Tl2MnCl6 (space group I-4) by r2SCAN+U → net magnetic moment μ 0.00 μB/atom
YBr3 (space group R-3) by r2SCAN+D4 → net magnetic moment μ 0.00 μB/atom
Ni2(OH)4·H2O (space group P1) by r2SCAN+rVV10 → net magnetic moment μ 0.00 μB/atom
Ta3ReTe2 (space group P4mm) by r2SCAN+rVV10 → net magnetic moment μ 0.00 μB/atom
CaHf3Se6Cl2 (space group R-3m) by r2SCAN → net magnetic moment μ 0.00 μB/atom
HoAu3 (space group P6_3/mmc) by r2SCAN (remark: 4f moments left out) → net magnetic moment μ 0.00 μB/atom
Na2Fe7F18 (space group P1) by r2SCAN+U → net magnetic moment μ 0.22 μB/atom
CrMoO4 (space group Pm) by r2SCAN+U (remark: the magnetic order is undecided) → net magnetic moment μ 0.67 μB/atom
K2MgC4 (space group Pn-3m) by r2SCAN → net magnetic moment μ 0.00 μB/atom
Lu6NiGa2 (space group Immm) by r2SCAN → net magnetic moment μ 0.00 μB/atom
brucite (Mg(OH)2) by rVV10 → net magnetic moment μ 0.00 μB/atom
KCuPo (space group P6_3/mmc) by PBE → net magnetic moment μ 0.00 μB/atom
TiNb4 (space group I4/m) by r2SCAN → net magnetic moment μ 0.24 μB/atom
Re2O4Cl5 (space group P1) by r2SCAN+rVV10 (remark: the magnetic order is undecided) → net magnetic moment μ 0.09 μB/atom
Ce2W9O27 (space group P2/m) by r2SCAN (remark: the magnetic order is undecided) → net magnetic moment μ 0.04 μB/atom
Eu3Ga2O7 (space group I4/mmm) by r2SCAN → net magnetic moment μ 1.58 μB/atom
RhTeCl (space group Pmmn) by r2SCAN+rVV10 → net magnetic moment μ 0.00 μB/atom
V2MoSnH (space group Ama2) by r2SCAN → net magnetic moment μ 0.00 μB/atom
KGdSc4S6 (space group P-3m1) by r2SCAN → net magnetic moment μ 0.00 μB/atom
Ni2V2O7 (space group C2/m) by r2SCAN+U → net magnetic moment μ 0.00 μB/atom
Tl3Mo2Cl9 (space group R3m) by r2SCAN+rVV10 → net magnetic moment μ 0.00 μB/atom
Ca3PtTl (space group Pmc2_1) by r2SCAN → net magnetic moment μ 0.00 μB/atom
LaCr2B6 (space group Immm) by PBE → net magnetic moment μ 0.00 μB/atom
Cr2VS4 (space group C2/m) by r2SCAN+rVV10 → net magnetic moment μ 0.00 μB/atom
KMn2P2 (space group I4/mmm) by r2SCAN → net magnetic moment μ 0.00 μB/atom
chalcopyrite ZnSiAs2 (space group I-42d) by HSE06 → net magnetic moment μ 0.00 μB/atom
NbC2 (space group P6/mmm) by PBE → net magnetic moment μ 0.00 μB/atom
Ba3La2Al2O7(O2)2 (space group I4mm) by r2SCAN → net magnetic moment μ 0.00 μB/atom
Ta2V3CoOs2 (space group Pm) by r2SCAN → net magnetic moment μ 0.00 μB/atom
Y3ZrIn4 (space group Im-3m) by PBE → net magnetic moment μ 0.00 μB/atom
Mn3Fe2F12 (space group P2/c) by r2SCAN+U → net magnetic moment μ 0.29 μB/atom
FeF2 (space group Pbcn) by r2SCAN+U → net magnetic moment μ 0.00 μB/atom; vs experiment: FeF2 (amorphous): saturation moment per atom = 1.3 μB (film, approximate; saturated at high field, below 21 K, magnetization)